DFT results

Within RPBE//r2SCAN+rVV10, the etch step (*N)2SiF2 + HCl(g) → (*N)SiClF2 + *NH (HCl breaking the Si-N back bond; once the site has reacted with 1 HF) on amorphous Si3N4 with 4.3 NH2 and 4.3 NH per nm² (at the Si that starts bonded to F at 1.59, F at 1.60, N at 1.71 and N at 1.73 Å, whose 1.71 Å bond breaks, 1.16 nm² cell) (remark: r2SCAN+rVV10 missed its lab check on barriers; a higher saddle may lie on the way; a proton is already shared or passed in the adsorbed state; its edge-sharing tetrahedra may be unusually reactive; one patch of a glass that a learned potential made; one site of one small amorphous model; the saddle covers only a later part of the step; the saddle may be that of another motion; the surface is metastable, as it has a lower form) is found to have an activation barrier (from the adsorbed state) of 1.45 eV. Within r2SCAN+rVV10, the reaction Al-O-H* + Zr(NMe2)4 → Al-O-Zr(NMe2)3* + HNMe2 (next cycle's ligand exchange; following O-H* + AlMe3 → O-AlMe2* + CH4 and then O-AlMe2* + H2O → O-AlMe(OH)* + CH4 and then O-AlMe(OH)* + H2O → O-Al(OH)2* + CH4; the grafted Al is bonded to one O and one OH of the surface) on α-cristobalite SiO2(101) surface with 4.9 single silanol groups/nm² (cell area 1.63 nm²) (remark: this method missed its lab check on barriers; a lower path may exist; other bonds change too; the starting surface has a lower form) is found to have an activation barrier (from the adsorbed state) of 0.55 eV, a transition-state energy (relative to the separated reactants) of -1.72 eV, a reverse barrier (from the adsorbed products) of 1.29 eV and an overall barrier (largest rise from any state to a later one, desorption included) of 1.83 eV. Within r2SCAN+rVV10, the etch step (*Ge)GeH2Cl + HCl(g) → *GeH + GeH2Cl2(g) (HCl breaking the last Ge-Ge back bond) on H-Ge(111) surface with each top Ge atom singly terminated (cell area 1.25 nm²) (remark: this method missed its lab check on barriers) is found to have an activation barrier (from the adsorbed state) of 1.71 eV, a transition-state energy (relative to the separated reactants) of 1.46 eV and a reverse barrier (from the adsorbed products) of 1.72 eV. The reaction H2O(g) → OH* + H* (dissociative adsorption) at facing atoms of two dimer rows (bare Si and bare Si) on pristine Si(001)(2×1) (cell area 2.36 nm²) was studied in rev-vdW-DF2//r2SCAN+rVV10 (remark: r2SCAN+rVV10 missed its lab check on barriers; a state with two lone dangling bonds may have a lower, spin-polarized form), where its activation barrier (from the adsorbed state) equals 0.68 eV, its transition-state energy (relative to the separated reactants) equals -0.13 eV and its reverse barrier equals 1.91 eV. The reaction O-GaEt2* + H2O → O-GaEt(OH)* + C2H6 (co-reactant's ligand exchange; following O-H* + GaEt3 → O-GaEt2* + C2H6; the grafted Ga is bonded to one O and one OH of the surface) on hydroxylated α-Al2O3(0001), with 15.3 bridging OH per nm² (1.37 nm² cell) was studied in r2SCAN+rVV10 (remark: this method missed its lab check on barriers), where its activation barrier (from the adsorbed state) equals 1.10 eV, its transition-state energy (relative to the separated reactants) equals 0.37 eV and its reverse barrier (from the adsorbed products) equals 1.81 eV. The etch step (*Si)SiF3 + *Ge-F → *Si-*Ge + SiF4(g), where the two that stay were already bonded before the step (SiF4 leaving, with a neighbour's F; once the site has reacted with 2 F2) on (2×1) Si0.5Ge0.5(100) with one fluorine atom chemisorbed on each atom of the surface dimers (site: Si, initial bonds (Å): F 1.56, F 1.58, F 1.60, Si 2.33, bond broken: 2.33 Å, cell area: 1.22 nm²) was studied in RPBE//r2SCAN+rVV10 (remark: r2SCAN+rVV10 missed its lab check on barriers; one random arrangement of the alloy), where its activation barrier equals 0.79 eV. The ligand transfer F* + SOCl2 → Cl* + SOFCl, which hands Cl to a top Zr atom (originally bonded to 6 F) on β-ZrF4 (100) surface (1.54 nm² supercell) was studied in ωB97M-V//r2SCAN+rVV10 (remark: r2SCAN+rVV10 missed its lab check on barriers; a higher saddle may lie on the way; a lower path may exist), where its activation barrier (from the adsorbed state) equals 1.40 eV, its transition-state energy (relative to the separated reactants) equals 0.20 eV, its reverse barrier (from the adsorbed products) equals 0.48 eV and its overall barrier (largest rise from any state to a later one, desorption included) equals 1.40 eV.